Calculated properties

[r2SCAN meta-GGA] a-InGaZnO₄ (cooling rate 270 K/ps), Ga atom (with a share of the trapped electrons; neighbours O at 1.82, 1.90 and 1.93 Å; nearest metal In at 2.72 Å; 1.63 Å from the defect) at an O vacancy (charge 0; the missing O was bonded to 2 In and 1 Ga; nearest metals Ga at 1.6 Å, In at 1.7 Å, In at 2.5 Å, In at 3.5 Å and In at 3.5 Å) (remark: not checked against measurements; a learned potential made the glass; with the core hole its sign may differ): initial-state chemical shift of the Ga 1s binding energy from its mean in the defect-free film = 0.12 eV, Ga 1s binding energy shift in the initial-state approximation, relative to the same atom without the defect = 0.25 eV
[r2SCAN meta-GGA] amorphous indium gallium zinc oxide with an atomic ratio of In:Ga:Zn = 1:3:2, Ga atom (bonded to 5 O; 2.93 Å from the defect) at an O vacancy holding one H (charge +1; as H on metal; the missing O was bonded to 3 Ga and 1 Zn; nearest metals Ga at 1.8 Å, Ga at 2.2 Å, Ga at 2.3 Å, Zn at 2.3 Å and Ga at 2.9 Å) (remark: not checked against measurements; a learned potential made the glass; without the cell's charged background, about 0.2 eV higher per unit of positive charge; with the core hole its sign may differ): initial-state chemical shift of the Ga 1s binding energy from its mean in the defect-free film = 0.24 eV, Ga 1s binding energy shift in the initial-state approximation, relative to the same atom without the defect = 0.14 eV
[r2SCAN meta-GGA] amorphous oxide of Ga and Zn in the atomic ratio 2:1, Ga atom (bonded to 5 O; 3.91 Å from the defect) at an O vacancy holding one H (charge +1; as H on metal; the missing O was bonded to 3 Ga; nearest metals Ga at 1.8 Å, Ga at 2.0 Å, Ga at 2.3 Å, Zn at 3.2 Å and Ga at 3.3 Å) (remark: not checked against measurements; a learned potential made the glass; without the cell's charged background, about 0.2 eV higher per unit of positive charge; with the core hole its sign may differ): initial-state chemical shift of the Ga 1s binding energy from its mean in the defect-free film = 0.27 eV, Ga 1s binding energy shift in the initial-state approximation, relative to the same atom without the defect = 0.33 eV
[r2SCAN meta-GGA] amorphous oxide of In and Ga in the atomic ratio 1:2, Ga atom (bonded to 6 O; 3.82 Å from the defect) at an O vacancy holding one H (charge +1; as H on metal; the missing O was bonded to 2 In and 1 Ga; nearest metals Ga at 1.9 Å, In at 2.2 Å, In at 2.4 Å, Ga at 3.0 Å and Ga at 3.4 Å) (remark: not checked against measurements; a learned potential made the glass; without the cell's charged background, about 0.2 eV higher per unit of positive charge; with the core hole its sign may differ): initial-state chemical shift of the Ga 1s binding energy from its mean in the defect-free film = -0.06 eV, Ga 1s binding energy shift in the initial-state approximation, relative to the same atom without the defect = 0.35 eV